Relaxed structures from a DFT study of interstitial H near the interface of amorphous HfO2 on monolayer WS2

They can include metastable forms and reference structures, such as a clean host or a free molecule. Learned potentials proposed many of the starting structures, and made any amorphous part.

A periodic cell (H17Hf92O192S64W32, charge +1), relaxed in HSE06+D3(BJ):
397
Lattice="12.6809 10.9819 0 -12.6808 10.9819 0 0 0 19.6542" pbc="T T T"
S 1.303 1.405 1.52
S -3.442 4.139 1.526
S -0.274 4.143 1.517
S 2.884 4.151 1.532
S -5.044 6.895 1.504
S -1.859 6.885 1.492
S 1.313 6.898 1.505
S 4.46 6.917 1.537
S 7.64 6.902 1.505
S -9.781 9.652 1.512
S -6.627 9.65 1.528
S -3.446 9.663 1.517
S -0.26 9.658 1.488
S 2.904 9.663 1.517
S 6.055 9.66 1.539
S 9.232 9.668 1.529
S -8.214 12.392 1.517
S -5.041 12.392 1.503
S -1.85 12.399 1.534
S 1.313 12.394 1.531
S 4.468 12.397 1.537
S 7.637 12.392 1.523
S 10.821 12.397 1.543
S -6.625 15.134 1.507
S -3.436 15.124 1.518
S -0.265 15.126 1.525
S 6.051 15.13 1.527
S -1.857 17.868 1.497
S 1.316 17.875 1.515
S 4.459 17.891 1.544
S -0.265 20.635 1.493
S 2.888 15.13 1.552
W -1.843 8.724 3.029
W 1.313 8.729 3.049
W -3.454 16.965 3.049
W -1.847 19.705 3.038
W -0.275 0.482 3.072
W -1.856 3.248 3.087
W 1.303 3.233 3.08
W -6.621 5.987 3.07
W -3.454 5.985 3.05
W -0.272 5.983 3.054
W 2.888 5.985 3.072
W 6.06 5.984 3.059
W -8.205 8.738 3.08
W -5.041 8.725 3.053
W 4.475 8.741 3.082
W 7.637 8.726 3.063
W -9.796 11.476 3.071
W -6.62 11.478 3.066
W -3.457 11.485 3.059
W -0.271 11.466 3.072
W 2.887 11.479 3.089
W 6.056 11.481 3.087
W 9.222 11.486 3.078
W -8.202 14.223 3.067
W -5.038 14.223 3.054
W -1.856 14.229 3.082
W 1.306 14.215 3.098
W 4.477 14.222 3.093
W 7.643 14.224 3.07
W -0.272 16.964 3.062
W 2.89 16.967 3.087
W 1.312 19.709 3.054
S 1.293 1.394 4.617
S -3.453 4.169 4.621
S -0.27 4.172 4.625
S 2.899 4.156 4.623
S -5.03 6.905 4.608
S -1.87 6.902 4.583
S 1.307 6.904 4.611
S 4.482 6.899 4.614
S 7.647 6.896 4.607
S -9.796 9.644 4.621
S -6.61 9.647 4.625
S -3.437 9.622 4.564
S -0.268 9.62 4.588
S 2.881 9.638 4.626
S 6.067 9.643 4.636
S 9.241 9.618 4.578
S -8.202 12.391 4.614
S -5.041 12.399 4.613
S -1.878 12.381 4.617
S 1.291 12.376 4.634
S 4.472 12.391 4.644
S 7.638 12.401 4.633
S 10.811 12.386 4.63
S -6.614 15.141 4.611
S -3.458 15.144 4.613
S 2.898 15.141 4.647
S 6.069 15.147 4.626
S -0.278 15.153 4.632
S -1.874 17.879 4.587
S 1.306 17.888 4.622
S 4.484 17.888 4.629
S -0.269 20.602 4.593
H -3.676 10.086 6.693
H 9.047 10.169 6.685
H -1.393 7.448 6.934
H -9.26 13.406 6.935
H -1.424 18.383 6.944
H -3.697 14.374 7.143
H -3.614 3.426 7.17
O -10.091 12.991 7.204
O 2.481 13.078 7.25
H 5.66 6.642 7.283
O -0.834 10.661 7.264
O 11.932 10.665 7.306
O -0.666 13.539 7.335
O -0.533 2.579 7.428
O -0.536 7.533 7.361
O -3.575 10.761 7.367
O 9.191 10.822 7.374
H 6.269 16.414 7.427
O -0.566 18.469 7.368
O -5.948 6.275 7.545
Hf -2.018 12.178 7.55
Hf 10.779 12.199 7.583
O 1.543 15.73 7.632
O 3.621 17.525 7.624
O 1.663 4.777 7.672
O 6.511 6.388 7.659
O 3.712 6.712 7.672
O 4.291 9.851 7.848
O -7.552 14.684 7.779
O 5.327 14.861 7.809
O -8.402 9.691 7.882
O -3.753 13.777 7.902
O 9.005 13.824 7.939
O -10.788 9.683 7.979
O 1.889 9.825 7.979
O -1.667 5.027 8.345
O -7.589 11.982 8.274
O 5.159 12.118 8.294
Hf 0.983 13.834 8.346
Hf 3.562 15.641 8.274
Hf 3.631 4.835 8.369
Hf -0.049 9.317 8.407
Hf -9.61 11.335 8.387
Hf 3.085 11.563 8.35
O -1.718 15.963 8.357
Hf -0.063 20.224 8.426
Hf 1.081 2.927 8.491
O -5.137 8.942 8.516
O 7.546 9.041 8.493
Hf 0.093 5.859 8.576
Hf 0.062 16.78 8.582
Hf 3.228 8.307 8.67
Hf -6.175 13.552 8.675
Hf 6.594 13.6 8.69
Hf 3.241 19.086 8.675
Hf -6.725 10.153 8.886
Hf 5.961 10.265 8.88
O 1.291 7.544 9.063
O 1.267 18.448 9.092
O 1.154 1.095 9.275
Hf -5.49 6.994 9.27
Hf 7.185 7.127 9.316
O -5.245 11.643 9.26
O 7.496 11.688 9.267
O 1.036 12.1 9.309
O -3.569 6.431 9.444
O -1.988 8.845 9.419
Hf -3.602 10.04 9.421
Hf 9.097 10.081 9.414
O -2.258 11.698 9.447
O -3.635 17.388 9.434
O -2.002 19.811 9.412
O 10.487 11.707 9.469
O 2.945 3.252 9.616
Hf -3.06 4.415 9.621
O -7.4 8.002 9.601
O 5.291 8.16 9.625
O 2.947 14.153 9.613
O -5.256 15.302 9.553
Hf -3.119 15.359 9.611
O 7.491 15.388 9.583
O 0.519 4.269 9.899
O 0.535 15.217 9.911
O 3.679 16.507 10.151
O 3.727 5.554 10.255
O -9.505 11.066 10.347
O 3.154 11.17 10.345
O 0.42 9.723 10.363
O 0.444 20.662 10.367
O -0.473 6.557 10.457
O -6.785 13.492 10.547
O -0.526 17.508 10.463
O -1.575 3.202 10.621
O 5.956 13.543 10.552
O -1.616 14.164 10.598
O 3.044 8.306 10.777
O -6.903 10.509 10.814
O 5.779 10.61 10.814
O 3.048 19.202 10.803
O -4.229 8.529 10.879
O 8.418 8.535 10.854
Hf -2.494 18.312 10.948
Hf -2.471 7.358 10.955
O 8.553 13.636 11.049
O -6.173 6.201 11.117
O 6.47 6.214 11.095
O -4.165 13.612 11.05
Hf 0.866 7.974 11.193
Hf -11.508 11.469 11.215
Hf 1.153 11.513 11.207
Hf 0.863 18.882 11.202
Hf 4.618 7.022 11.334
O -3.835 10.918 11.324
O 8.871 10.928 11.326
Hf -2.407 12.535 11.341
Hf 4.612 17.876 11.34
O -2.419 5.355 11.396
Hf -5.614 12.025 11.449
Hf 10.305 12.557 11.352
O -2.464 16.309 11.379
Hf 2.989 3.972 11.527
Hf 7.108 12.067 11.46
Hf 2.925 14.967 11.467
Hf -5.845 15.117 11.571
Hf 6.854 15.148 11.593
Hf -0.519 15.64 11.649
Hf -0.493 4.686 11.69
Hf -8.635 10.124 11.915
Hf 4.031 10.221 11.893
O 1.522 5.361 11.997
O 1.493 16.402 11.973
O 1.818 2.272 12.108
O -1.044 8.259 12.143
O 1.782 13.279 12.116
O -1.068 19.225 12.129
O -0.63 0.755 12.207
O -0.657 11.745 12.206
O -7.772 15.193 12.35
O 4.875 15.278 12.284
O -7.447 8.543 12.508
O 5.219 8.628 12.527
O -10.612 10.229 12.511
O 2.054 10.229 12.496
Hf -4.419 9.284 12.789
Hf 8.257 9.298 12.781
O -3.399 7.392 13.02
O 1.515 7.863 13.041
O -3.418 18.376 12.997
O -4.474 4.678 13.072
O -8.122 11.583 13.058
O 4.533 11.631 13.09
O -5.824 13.393 13.063
O 6.854 13.428 13.073
O -4.511 15.655 13.058
O 1.497 18.855 13.057
O 3.772 6.547 13.157
O -5.55 10.857 13.203
O 7.138 10.884 13.202
O 3.748 17.514 13.191
O -2.878 12.672 13.321
O 9.813 12.676 13.324
O -0.368 3.56 13.385
O -0.379 14.562 13.38
O -2.724 9.822 13.54
O 9.949 9.826 13.538
O 2.808 4.004 13.721
O -0.492 6.129 13.651
O 2.786 14.998 13.69
O -0.498 17.13 13.672
Hf 1.804 6.063 14.007
Hf 1.781 17.043 14.009
Hf -1.624 7.942 14.078
Hf -1.634 18.923 14.066
Hf 1.337 2.58 14.164
O -6.65 5.945 14.218
O 6.026 5.966 14.233
Hf -1.499 11.341 14.153
Hf 11.184 11.338 14.16
Hf 1.325 13.575 14.162
Hf -4.144 13.997 14.303
Hf 8.548 14.006 14.318
Hf -4.613 6.287 14.433
Hf -7.648 7.731 14.367
Hf 5.033 7.754 14.368
O -5.49 8.307 14.424
O 7.192 8.319 14.413
Hf 1.609 9.439 14.398
Hf -4.623 17.268 14.42
Hf 1.605 20.415 14.412
Hf 4.664 4.465 14.493
O -0.423 9.585 14.55
Hf -6.773 11.868 14.47
Hf 5.909 11.882 14.478
Hf 4.636 15.457 14.47
O -0.43 20.561 14.546
O -10.97 11.509 14.69
O 1.706 11.513 14.684
O -9.113 9.092 14.844
O 3.561 9.095 14.861
O -2.676 17.168 15.149
Hf -1.102 4.778 15.197
O -2.667 6.177 15.16
O -7.879 13.474 15.172
O 4.801 13.494 15.164
Hf -1.114 15.762 15.194
O 0.954 4.55 15.334
O 0.942 15.529 15.335
O -0.229 1.754 15.366
O 1.36 7.525 15.385
O -0.236 12.74 15.361
O 1.362 18.503 15.399
O -2.48 3.274 15.48
O -4.851 4.537 15.547
O 3.448 5.828 15.495
O -2.492 14.257 15.472
O -4.861 15.518 15.534
O 3.431 16.788 15.508
O -5.15 12.77 15.559
O 7.534 12.776 15.566
O -6.968 10.29 15.687
O 5.716 10.296 15.683
O -2.487 11.516 15.829
O 10.199 11.516 15.832
O -2.707 8.701 15.899
O 9.963 8.709 15.899
O 2.273 2.578 16.127
O 2.272 13.567 16.123
O -0.678 6.523 16.445
O -7.44 7.797 16.393
O 5.247 7.807 16.392
O -4.823 6.942 16.512
O 7.857 6.944 16.503
O -0.687 17.498 16.459
Hf -5.613 8.9 16.614
Hf 7.074 8.905 16.614
O -7.384 15.49 16.623
O 5.295 15.496 16.625
O -11.027 9.659 16.656
O 1.654 9.662 16.656
Hf -11.388 11.694 16.737
Hf 1.292 11.696 16.73
Hf -8.786 9.494 16.867
Hf 3.896 9.503 16.872
Hf -1.444 2.082 17.058
Hf -2.484 7.11 17.139
Hf -1.449 13.062 17.052
Hf -8.438 13.42 17.129
Hf 4.24 13.434 17.123
Hf -2.493 18.096 17.133
O -0.834 4.072 17.176
O -4.592 10.512 17.183
O 8.089 10.52 17.188
O -0.843 15.048 17.173
Hf 1.24 3.973 17.308
Hf 0.845 7.715 17.263
O -9.334 11.502 17.326
O 3.345 11.51 17.319
Hf 1.232 14.955 17.308
Hf 0.838 18.69 17.271
Hf -5.471 5.074 17.362
Hf -2.406 10.177 17.369
Hf 10.273 10.178 17.374
O -0.601 11.104 17.426
O 12.081 11.106 17.433
Hf -5.466 16.055 17.354
Hf 3.811 5.978 17.47
Hf -4.922 12.532 17.527
Hf 7.756 12.538 17.535
Hf 3.808 16.953 17.477
O 3.067 7.904 17.823
O 3.064 18.883 17.824
O 1.65 5.909 17.868
O -6.867 12.54 17.948
O 5.809 12.546 17.941
O 1.641 16.888 17.879
O 0.564 2.206 18.03
O -1.039 8.446 17.956
O 0.56 13.186 18.024
O -1.05 19.434 17.955
O 3.261 3.984 18.064
O 3.255 14.965 18.071
O -7.037 9.458 18.162
O 5.651 9.459 18.163
O -2.929 12.25 18.207
O 9.754 12.257 18.209
O -4.85 14.415 18.156
O 7.826 14.418 18.171
O -3.502 16.639 18.247
O -3.499 5.656 18.251
O -3.669 8.515 18.29
O 9 8.516 18.289
O 5.675 6.076 18.543
H -6.86 10.341 18.509
H 5.829 10.338 18.519
O -7.009 6.075 18.551
H -3.129 15.853 18.65
H -3.13 4.869 18.657
H -6.851 6.841 19.107
H 5.837 6.848 19.091
H -3.764 8.383 19.233
H 8.9 8.378 19.232

A periodic cell (H17Hf92O192S64W32, net moment 1 μB), relaxed in HSE06+D3(BJ):
397
Lattice="12.6809 10.9819 0 -12.6808 10.9819 0 0 0 19.6542" pbc="T T T"
S 1.327 1.393 1.536
S -3.423 4.127 1.524
S -0.249 4.126 1.524
S -5.031 6.889 1.514
S -1.837 6.864 1.489
S 1.336 6.879 1.513
S 7.655 6.883 1.517
S -9.759 9.643 1.534
S -3.427 9.627 1.499
S -0.236 9.64 1.485
S 2.925 9.647 1.52
S 6.072 9.642 1.542
S 9.251 9.649 1.532
S -1.812 12.397 1.513
S 1.338 12.382 1.527
S 4.486 12.385 1.536
S 7.653 12.379 1.518
S 10.842 12.383 1.542
S -6.607 15.114 1.544
S -3.435 15.105 1.548
S -0.253 15.114 1.533
S 6.068 15.122 1.528
S -1.843 17.85 1.508
S 1.333 17.863 1.524
S -0.244 20.621 1.501
S 2.907 4.133 1.554
S 4.478 6.9 1.55
S -6.614 9.654 1.563
S -8.191 12.378 1.555
S -5.038 12.384 1.555
S 2.906 15.121 1.554
S 4.478 17.886 1.558
W -1.822 8.704 3.023
W -3.401 11.455 3.005
W -1.828 19.691 3.043
W -0.257 0.469 3.079
W -1.84 3.233 3.086
W 1.321 3.219 3.099
W -6.603 5.973 3.078
W -3.434 5.972 3.05
W -0.254 5.968 3.059
W 2.906 5.971 3.089
W 6.074 5.979 3.08
W -8.189 8.726 3.104
W -5.024 8.717 3.068
W 1.333 8.714 3.051
W 4.492 8.727 3.09
W 7.655 8.713 3.068
W -9.785 11.464 3.099
W -6.615 11.473 3.126
W -0.247 11.453 3.064
W 2.906 11.467 3.088
W 6.074 11.468 3.085
W 9.239 11.472 3.072
W -8.193 14.211 3.103
W -5.032 14.211 3.111
W -1.842 14.211 3.093
W 1.324 14.201 3.098
W 4.495 14.209 3.093
W 7.66 14.211 3.067
W -3.439 16.953 3.067
W -0.254 16.95 3.071
W 2.907 16.953 3.095
W 1.329 19.695 3.066
S 1.3 1.383 4.639
S -3.436 4.155 4.619
S -0.261 4.16 4.632
S -5.007 6.89 4.614
S -1.852 6.889 4.584
S 1.321 6.893 4.62
S 4.494 6.894 4.636
S 7.665 6.894 4.622
S -9.787 9.626 4.643
S -3.409 9.623 4.555
S -0.251 9.608 4.583
S 2.898 9.628 4.629
S 6.085 9.634 4.639
S 9.26 9.609 4.578
S -1.866 12.357 4.61
S 1.308 12.361 4.632
S 4.492 12.378 4.643
S 7.657 12.388 4.628
S 10.82 12.372 4.626
S -3.425 15.139 4.64
S -0.258 15.135 4.636
S 2.915 15.123 4.65
S 6.089 15.13 4.629
S -6.613 15.152 4.641
S -1.854 17.87 4.598
S 1.323 17.871 4.631
S 4.501 17.866 4.642
S -0.254 20.591 4.601
S 2.907 4.148 4.652
S -6.59 9.618 4.657
S -8.216 12.382 4.657
S -5.121 12.441 4.774
H -6.03 12.931 5.74
H -3.639 10.109 6.687
H 9.032 10.109 6.696
H -1.415 7.432 6.957
H -1.422 18.416 6.97
H -3.675 3.407 7.16
O -10.206 13.016 7.242
O 2.472 13.017 7.241
H -3.677 14.403 7.165
O -0.814 10.652 7.273
O 11.872 10.656 7.279
O -0.637 2.571 7.353
O -0.551 7.515 7.37
O -3.559 10.786 7.363
O 9.133 10.784 7.37
O -0.641 13.553 7.351
O -0.555 18.498 7.375
H -6.394 16.411 7.468
H 6.285 16.414 7.461
O 1.584 4.766 7.636
O -5.968 6.295 7.572
O 6.717 6.291 7.575
Hf -1.975 12.176 7.557
Hf 10.708 12.178 7.567
O 1.581 15.748 7.635
O 3.621 6.619 7.664
O 3.619 17.602 7.664
O -8.392 9.799 7.843
O 4.289 9.797 7.841
O -7.365 14.866 7.822
O 5.312 14.867 7.819
O -3.757 13.796 7.915
O 8.937 13.796 7.921
O -10.792 9.779 7.976
O 1.888 9.779 7.972
Hf 3.582 4.731 8.309
Hf -9.604 11.503 8.338
Hf 3.076 11.504 8.335
O -7.524 12.077 8.274
O 5.154 12.076 8.275
Hf 3.58 15.714 8.307
Hf 1.03 2.858 8.353
O -1.691 5.008 8.355
Hf -0.046 9.287 8.417
Hf 1.027 13.84 8.35
O -1.693 15.987 8.358
Hf -0.046 20.27 8.422
O -5.138 8.981 8.506
O 7.546 8.979 8.506
Hf 0.087 5.824 8.584
Hf 3.233 8.227 8.648
Hf 0.085 16.805 8.586
Hf -9.448 8.227 8.65
Hf -6.108 13.581 8.696
Hf 6.57 13.576 8.681
Hf -6.722 10.216 8.869
Hf 5.96 10.216 8.864
O 1.273 7.523 9.076
O 1.272 18.504 9.078
O 1.043 1.12 9.318
Hf 7.188 7.05 9.281
Hf -5.494 7.05 9.279
O -5.202 11.66 9.271
O 7.48 11.657 9.27
O 1.038 12.102 9.315
O -1.994 8.839 9.421
Hf -3.596 10.055 9.422
Hf 9.086 10.054 9.426
O -1.993 19.82 9.426
O -3.594 6.427 9.455
O -2.237 11.702 9.454
O 10.449 11.698 9.461
O -3.593 17.409 9.458
O 2.95 3.209 9.607
Hf -3.081 4.404 9.625
O -7.4 8.083 9.591
O 5.282 8.081 9.589
O 2.948 14.192 9.605
O -5.208 15.362 9.592
Hf -3.082 15.386 9.63
O 7.474 15.358 9.585
O 0.543 4.256 9.9
O 0.543 15.238 9.901
O 3.706 5.534 10.197
O 3.704 16.517 10.195
O -9.524 11.157 10.342
O 3.153 11.158 10.339
O 0.427 9.71 10.369
O 0.43 20.69 10.374
O -0.492 6.545 10.469
O 5.939 13.518 10.547
O -0.493 17.526 10.471
O -1.59 3.191 10.607
O -6.745 13.52 10.557
O -1.591 14.173 10.608
O 3.045 8.283 10.769
O -6.902 10.564 10.801
O 5.774 10.563 10.796
O 3.045 19.264 10.772
O -4.241 8.536 10.873
O 8.44 8.535 10.875
Hf -2.475 7.347 10.955
Hf -2.475 18.329 10.959
O -6.203 6.212 11.097
O 6.478 6.215 11.102
O -4.143 13.62 11.05
O 8.539 13.619 11.053
Hf 0.867 7.95 11.194
Hf -11.517 11.505 11.21
Hf 1.162 11.507 11.207
Hf 0.868 18.928 11.196
Hf 4.606 6.976 11.314
O -3.818 10.921 11.333
O 8.864 10.921 11.335
Hf -2.388 12.545 11.343
Hf 10.294 12.546 11.346
Hf 4.606 17.956 11.314
O -2.429 5.341 11.392
Hf 7.091 12.042 11.449
O -2.429 16.322 11.396
Hf 2.958 3.98 11.484
Hf -5.589 12.044 11.456
Hf 2.956 14.963 11.482
Hf -5.837 15.138 11.589
Hf 6.844 15.134 11.581
Hf -0.489 4.669 11.651
Hf -0.489 15.65 11.653
Hf -8.649 10.191 11.883
Hf 4.029 10.192 11.879
O 1.514 5.394 11.987
O 1.513 16.379 11.987
O 1.799 2.293 12.121
O -1.05 8.258 12.143
O 1.796 13.276 12.119
O -1.049 19.24 12.146
O -0.644 0.766 12.218
O -0.646 11.747 12.215
O -7.788 15.216 12.323
O 4.891 15.214 12.318
O -7.469 8.594 12.511
O 5.209 8.596 12.511
O -10.613 10.233 12.506
O 2.063 10.23 12.501
Hf -4.414 9.294 12.786
Hf 8.268 9.295 12.787
O -3.402 7.396 13.012
O 1.519 7.871 13.045
O -3.401 18.378 13.016
O 1.521 18.855 13.047
O -4.49 4.677 13.062
O -8.127 11.614 13.068
O 4.546 11.614 13.065
O -5.816 13.411 13.073
O 6.861 13.408 13.068
O -4.488 15.663 13.067
O 3.767 6.533 13.159
O -5.546 10.869 13.204
O 7.129 10.866 13.197
O 3.767 17.515 13.159
O -2.87 12.679 13.323
O 9.811 12.676 13.325
O -0.368 3.581 13.386
O -0.368 14.564 13.388
O -2.723 9.829 13.543
O 9.958 9.829 13.548
O 2.795 4.018 13.709
O -0.483 6.151 13.674
O 2.794 15 13.708
O -0.482 17.135 13.678
Hf 1.794 6.065 14.003
Hf 1.795 17.048 14.004
Hf -1.621 7.944 14.074
Hf -1.619 18.927 14.078
Hf 1.333 2.595 14.163
O -6.648 5.956 14.22
O 6.033 5.958 14.223
Hf -1.494 11.343 14.155
Hf 11.188 11.343 14.159
Hf 1.332 13.577 14.162
Hf -4.133 14.005 14.311
Hf 8.545 14.002 14.307
Hf -4.616 6.288 14.423
Hf -7.651 7.741 14.355
Hf 5.027 7.742 14.354
O -5.491 8.314 14.413
O 7.19 8.316 14.415
Hf 1.612 9.442 14.399
Hf -4.614 17.274 14.429
Hf 1.616 20.424 14.402
Hf 4.65 4.473 14.472
Hf -6.771 11.88 14.471
Hf 5.907 11.88 14.464
Hf 4.65 15.454 14.468
O -0.422 9.586 14.554
O -0.418 20.57 14.554
O -10.967 11.517 14.69
O 1.712 11.516 14.687
O -9.111 9.096 14.859
O 3.565 9.095 14.857
Hf -1.103 4.783 15.192
O -2.669 6.182 15.155
O -7.878 13.489 15.166
O 4.801 13.488 15.163
Hf -1.101 15.767 15.196
O -2.667 17.167 15.161
O 0.952 4.555 15.34
O 0.954 15.537 15.342
O -0.229 1.76 15.367
O 1.362 7.53 15.39
O -0.23 12.741 15.366
O 1.365 18.512 15.392
O -2.483 3.277 15.476
O -4.853 4.536 15.538
O 3.447 5.833 15.493
O -2.481 14.261 15.477
O -4.85 15.524 15.543
O 3.45 16.815 15.493
O -5.146 12.78 15.564
O 7.535 12.773 15.56
O -6.963 10.306 15.694
O 5.715 10.303 15.685
O -2.484 11.521 15.83
O 10.199 11.521 15.834
O -2.719 8.708 15.898
O 9.974 8.708 15.905
O 2.275 2.588 16.129
O 2.275 13.567 16.127
O -7.428 7.809 16.384
O 5.245 7.807 16.384
O -0.682 6.526 16.454
O -4.822 6.941 16.501
O 7.859 6.951 16.509
O -0.677 17.504 16.46
Hf -5.603 8.902 16.609
Hf 7.067 8.907 16.604
O -7.382 15.499 16.623
O 5.298 15.495 16.622
O -11.019 9.667 16.66
O 1.656 9.666 16.659
Hf -11.384 11.7 16.735
Hf 1.293 11.699 16.732
Hf -8.776 9.504 16.869
Hf 3.897 9.503 16.867
Hf -1.444 2.085 17.055
Hf -2.492 7.114 17.134
Hf -1.445 13.067 17.055
Hf -8.437 13.436 17.124
Hf 4.244 13.432 17.122
Hf -2.482 18.098 17.141
O -0.837 4.074 17.175
O -4.593 10.524 17.186
O 8.09 10.515 17.189
O -0.836 15.054 17.178
Hf 1.238 3.979 17.31
Hf 0.841 7.718 17.263
O -9.329 11.513 17.324
O 3.348 11.51 17.321
Hf 1.239 14.958 17.311
Hf 0.85 18.699 17.266
Hf -5.468 5.073 17.353
Hf -2.41 10.182 17.368
Hf 10.278 10.181 17.374
O -0.602 11.109 17.43
O 12.084 11.11 17.433
Hf -5.467 16.061 17.357
Hf 3.813 5.983 17.467
Hf -4.925 12.541 17.531
Hf 7.759 12.535 17.526
Hf 3.815 16.961 17.467
O 3.069 7.908 17.824
O 3.075 18.888 17.822
O 1.647 5.915 17.869
O 5.814 12.548 17.942
O -6.869 12.557 17.947
O 1.653 16.894 17.872
O 0.565 2.21 18.03
O -1.052 8.455 17.953
O 0.564 13.189 18.029
O -1.035 19.437 17.957
O 3.26 3.994 18.067
O 3.262 14.97 18.066
O -3.502 5.66 18.25
O -7.022 9.443 18.168
O 5.65 9.455 18.161
O -2.929 12.26 18.208
O 9.755 12.257 18.21
O -4.849 14.424 18.164
O 7.831 14.417 18.16
O -3.69 8.515 18.276
O 9.022 8.52 18.299
O -3.499 16.645 18.254
O -7.004 6.082 18.545
O 5.675 6.085 18.546
H -6.838 10.313 18.541
H 5.831 10.333 18.52
H -3.131 4.874 18.657
H -3.131 15.855 18.656
H -6.844 6.861 19.082
H 5.834 6.862 19.086
H -3.795 8.399 19.221
H 8.93 8.387 19.243
